Task: estimate the r2SCAN shifted to the HSE06 gap result for CsSb(AsO4)2 (#147).
Answer: long-wavelength limit of the optical refractive index n_∞ 1.69, high-frequency dielectric constant 2.86, refractive index at 589 nm 1.71, long-wavelength birefringence 0.046, refractive-index anisotropy at 589 nm 0.051 and Abbe number 41

Q: What does r2SCAN+rVV10 shifted to the HSE06 gap give for trigonal HfMo2O8 (#163)?
A: The long-wavelength limit of the optical refractive index n_∞ is 2.04, the high-frequency dielectric constant is 4.14, the refractive index at 589 nm is 2.09, the long-wavelength birefringence is 0.052, the refractive-index anisotropy at 589 nm is 0.056 and the Abbe number is 26.

Q: What does r2SCAN+rVV10 shifted to the HSE06 gap give for Tl2USb2S6 (#2)?
A: The long-wavelength limit of the optical refractive index n_∞ is 2.62, the high-frequency dielectric constant is 6.87, the refractive index at 589 nm is 2.81, the long-wavelength birefringence is 0.219, the refractive-index anisotropy at 589 nm is 0.297 and the direct-transition absorption onset at α = 1 × 10⁴ cm⁻¹ is 2.41 eV.

Task: estimate the r2SCAN shifted to the HSE06 gap result for Cs4MgCdPb2 (C2/m).
Answer: long-wavelength limit of the optical refractive index n_∞ 3.37, high-frequency dielectric constant 11.3, refractive index at 589 nm 3.00, long-wavelength birefringence 0.777, refractive-index anisotropy at 589 nm 1.340 and direct-transition absorption onset at α = 1 × 10⁴ cm⁻¹ 0.91 eV

Q: What does r2SCAN+rVV10 shifted to the HSE06 gap give for Cs2AgICl6 (#139)?
A: The long-wavelength limit of the optical refractive index n_∞ is 3.97, the high-frequency dielectric constant is 15.8, the long-wavelength birefringence is 2.391, the refractive-index anisotropy at 589 nm is 2.412, the direct-transition absorption onset at α = 1 × 10⁴ cm⁻¹ is 0.60 eV and the calculated offset of the absorption onset above the band gap is 0.10 eV.

Task: estimate the r2SCAN+U+rVV10 shifted to the HSE06 gap result for NaFe2I2Br6 (#2).
Answer: long-wavelength limit of the optical refractive index n_∞ 2.04, high-frequency dielectric constant 4.18, refractive index at 589 nm 2.42, long-wavelength birefringence 0.293, refractive-index anisotropy at 589 nm 0.695 and direct-transition absorption onset at α = 1 × 10⁴ cm⁻¹ 1.52 eV

Q: What does r2SCAN+U shifted to the HSE06 gap give for GeVF4 (#31)?
A: The long-wavelength limit of the optical refractive index n_∞ is 1.69, the high-frequency dielectric constant is 2.87, the refractive index at 589 nm is 1.73, the long-wavelength birefringence is 0.026, the refractive-index anisotropy at 589 nm is 0.025 and the Abbe number is 26.

Task: estimate the r2SCAN shifted to the HSE06 gap result for AgCuZnF6 (#163).
Answer: long-wavelength limit of the optical refractive index n_∞ 2.58, high-frequency dielectric constant 6.65, refractive index at 589 nm 0.00, long-wavelength birefringence 0.066, refractive-index anisotropy at 589 nm 0.000 and direct-transition absorption onset at α = 1 × 10⁴ cm⁻¹ 1.22 eV

Q: What does r2SCAN+rVV10 shifted to the HSE06 gap give for CdS6I2 (#12)?
A: The long-wavelength limit of the optical refractive index n_∞ is 2.34, the high-frequency dielectric constant is 5.45, the refractive index at 589 nm is 2.47, the long-wavelength birefringence is 0.299, the refractive-index anisotropy at 589 nm is 0.352 and the Abbe number is 12.

Q: What does r2SCAN shifted to the HSE06 gap give for Sr2ZrGeS5 (#36)?
A: The long-wavelength limit of the optical refractive index n_∞ is 2.75, the high-frequency dielectric constant is 7.59, the refractive index at 589 nm is 3.28, the long-wavelength birefringence is 0.235, the refractive-index anisotropy at 589 nm is 0.626 and the direct-transition absorption onset at α = 1 × 10⁴ cm⁻¹ is 1.26 eV.

Q: What does r2SCAN+rVV10 shifted to the HSE06 gap give for SrCaMg2Cl8 (#10)?
A: The long-wavelength limit of the optical refractive index n_∞ is 1.69, the high-frequency dielectric constant is 2.86, the refractive index at 589 nm is 1.71, the long-wavelength birefringence is 0.020, the refractive-index anisotropy at 589 nm is 0.021 and the Abbe number is 48.

Q: What does r2SCAN+U shifted to the HSE06 gap give for Mn2Cr(PO4)3 (#15)?
A: The long-wavelength limit of the optical refractive index n_∞ is 1.88, the high-frequency dielectric constant is 3.53, the refractive index at 589 nm is 1.97, the long-wavelength birefringence is 0.073, the refractive-index anisotropy at 589 nm is 0.077 and the direct-transition absorption onset at α = 1 × 10⁴ cm⁻¹ is 2.75 eV.

Task: estimate the r2SCAN+rVV10 shifted to the HSE06 gap result for Cs3AsO3S (#11).
Answer: long-wavelength limit of the optical refractive index n_∞ 1.79, high-frequency dielectric constant 3.21, refractive index at 589 nm 1.82, long-wavelength birefringence 0.084, refractive-index anisotropy at 589 nm 0.097 and Abbe number 35

Q: What does r2SCAN+rVV10 shifted to the HSE06 gap give for ordered Mg0.75Hg0.25Se (#31)?
A: The long-wavelength limit of the optical refractive index n_∞ is 2.28, the high-frequency dielectric constant is 5.21, the refractive index at 589 nm is 2.45, the long-wavelength birefringence is 0.020, the refractive-index anisotropy at 589 nm is 0.036 and the direct-transition absorption onset at α = 1 × 10⁴ cm⁻¹ is 2.61 eV.

Q: What does r2SCAN+rVV10 shifted to the HSE06 gap give for Rb2Na2CeS4 (#12)?
A: The long-wavelength limit of the optical refractive index n_∞ is 2.12, the high-frequency dielectric constant is 4.50, the refractive index at 589 nm is 2.36, the long-wavelength birefringence is 0.156, the refractive-index anisotropy at 589 nm is 0.317 and the direct-transition absorption onset at α = 1 × 10⁴ cm⁻¹ is 2.41 eV.

Q: What does r2SCAN shifted to the HSE06 gap give for Mg2Am3Sb3O14 (#166)?
A: The long-wavelength limit of the optical refractive index n_∞ is 2.01, the high-frequency dielectric constant is 4.04, the refractive index at 589 nm is 2.12, the long-wavelength birefringence is 0.057, the refractive-index anisotropy at 589 nm is 0.133 and the direct-transition absorption onset at α = 1 × 10⁴ cm⁻¹ is 2.40 eV.

Q: What does r2SCAN shifted to the HSE06 gap give for Na2PtF6 (#136)?
A: The long-wavelength limit of the optical refractive index n_∞ is 1.53, the high-frequency dielectric constant is 2.33, the refractive index at 589 nm is 1.54, the long-wavelength birefringence is 0.035, the refractive-index anisotropy at 589 nm is 0.038 and the Abbe number is 49.
Measurements on Na2PtF6 (P321) find a refractive index of 1.469 (single crystal, middle principal value).

Q: What does r2SCAN+U shifted to the HSE06 gap give for CoSO4 (I-4)?
A: The long-wavelength limit of the optical refractive index n_∞ is 1.56, the high-frequency dielectric constant is 2.42, the refractive index at 589 nm is 1.57, the long-wavelength birefringence is 0.007, the refractive-index anisotropy at 589 nm is 0.007 and the Abbe number is 55.

Task: estimate the r2SCAN shifted to the HSE06 gap result for RbLiSiF6 (#149).
Answer: long-wavelength limit of the optical refractive index n_∞ 1.35, high-frequency dielectric constant 1.81, refractive index at 589 nm 1.35, long-wavelength birefringence 0.004, refractive-index anisotropy at 589 nm 0.004 and Abbe number 140

Task: estimate the r2SCAN shifted to the HSE06 gap result for Ba3P4O13 (#1).
Answer: long-wavelength limit of the optical refractive index n_∞ 1.63, high-frequency dielectric constant 2.65, refractive index at 589 nm 1.64, long-wavelength birefringence 0.011, refractive-index anisotropy at 589 nm 0.011 and Abbe number 76

Q: What does r2SCAN shifted to the HSE06 gap give for SrEuAg2Te2F2 (P4mm)?
A: The long-wavelength limit of the optical refractive index n_∞ is 2.37, the high-frequency dielectric constant is 5.61, the refractive index at 589 nm is 2.54, the long-wavelength birefringence is 0.006, the refractive-index anisotropy at 589 nm is 0.007 and the direct-transition absorption onset at α = 1 × 10⁴ cm⁻¹ is 2.70 eV.

Task: estimate the r2SCAN shifted to the HSE06 gap result for Mn2HfS4 (#91).
Answer: long-wavelength limit of the optical refractive index n_∞ 2.65, high-frequency dielectric constant 7.02, refractive index at 589 nm 2.94, long-wavelength birefringence 0.010, refractive-index anisotropy at 589 nm 0.018 and direct-transition absorption onset at α = 1 × 10⁴ cm⁻¹ 2.13 eV

Q: What does r2SCAN+rVV10 shifted to the HSE06 gap give for Na2PbPuCl8 (P2/m)?
A: The long-wavelength limit of the optical refractive index n_∞ is 1.88, the high-frequency dielectric constant is 3.54, the refractive index at 589 nm is 1.89, the long-wavelength birefringence is 0.113, the refractive-index anisotropy at 589 nm is 0.156 and the direct-transition absorption onset at α = 1 × 10⁴ cm⁻¹ is 1.49 eV.

Q: What does r2SCAN shifted to the HSE06 gap give for Li8PbO6 (#148)?
A: The long-wavelength limit of the optical refractive index n_∞ is 1.82, the high-frequency dielectric constant is 3.31, the refractive index at 589 nm is 1.86, the long-wavelength birefringence is 0.043, the refractive-index anisotropy at 589 nm is 0.049 and the Abbe number is 26.